BaMn(PO4)2 (space group No. 147)
functional: r2SCAN+U
mean Ba on-site force constant: 73 N/m
mean Mn on-site force constant: 494 N/m
mean P on-site force constant: 955 N/m
mean O on-site force constant: 341 N/m

Sr3GaRhO6 (space group R-3c)
functional: DFT-r2SCAN
mean Sr on-site force constant: 127 N/m
mean Ga on-site force constant: 195 N/m
mean Rh on-site force constant: 580 N/m
mean O on-site force constant: 169 N/m

Sr4Mn3O8Cl2 (space group No. 139)
functional: r2SCAN+U+rVV10
mean Sr on-site force constant: 121 N/m
mean Mn on-site force constant: 333 N/m
mean O on-site force constant: 168 N/m
mean Cl on-site force constant: 69 N/m

CeHf3O8 (space group No. 1)
functional: DFT-r2SCAN
mean Ce on-site force constant: 309 N/m
mean Hf on-site force constant: 333 N/m
mean O on-site force constant: 202 N/m

BiFeSe (space group No. 61)
functional: DFT-r2SCAN
mean Bi on-site force constant: 78 N/m
mean Fe on-site force constant: 90 N/m
mean Se on-site force constant: 95 N/m

3R graphite (C)
functional: r2SCAN+rVV10
mean C on-site force constant: 772 N/m

Sc4TiN5 (space group I4/mmm)
functional: DFT-r2SCAN
mean Sc on-site force constant: 253 N/m
mean Ti on-site force constant: 171 N/m
mean N on-site force constant: 206 N/m

CaLaAsTe (space group No. 160)
functional: r2SCAN+rVV10
mean Ca on-site force constant: 65 N/m
mean La on-site force constant: 109 N/m
mean As on-site force constant: 94 N/m
mean Te on-site force constant: 75 N/m

Li2(BF4)F (space group No. 141)
functional: DFT-r2SCAN
mean Li on-site force constant: 53 N/m
mean B on-site force constant: 611 N/m
mean F on-site force constant: 203 N/m

Tm3PbC (space group No. 221)
functional: DFT-r2SCAN
mean Tm on-site force constant: 128 N/m
mean Pb on-site force constant: 76 N/m
mean C on-site force constant: 152 N/m

Ga3AlO6 (space group R-3)
functional: DFT-r2SCAN
mean Ga on-site force constant: 295 N/m
mean Al on-site force constant: 299 N/m
mean O on-site force constant: 258 N/m

BaHfSe3 (space group P-1)
functional: r2SCAN+rVV10
mean Ba on-site force constant: 37 N/m
mean Hf on-site force constant: 157 N/m
mean Se on-site force constant: 99 N/m